Computed values

HSE (32% exact exchange) gives the Sn center in Al30Ga14In4N48 at −1% lattice strain an energy over the unstrained binaries of 63 meV per cation.